{"compound": "low-density non-crystalline InGaZnO4 (mass density 4.75 g/cm³)", "system": "In atom (bonded to 6 O at 2.10 to 2.25 Å), sample 6, generated by quenching, no defect introduced", "method": "r²SCAN with semicore states", "remark": "such values missed their lab check, which had only other elements; a learned potential made the glass", "quadrupole coupling C_Q of ¹¹⁵In [MHz]": -163}